DFT results

Q: What does HISS give for F on O's site next to interstitial H in monoclinic HfO2 [P21/c] (on the O site with 3 Hf neighbours at a mean 2.08 Å, net spin 1 μB at charge -1 and 0 μB at charge -2, in a metastable form at charge -2) (remark: one charge is never the lowest (negative U); such values missed their lab check)?
A: The Franck-Condon photoionization energy for electron release from charge -2 is 0.99 eV.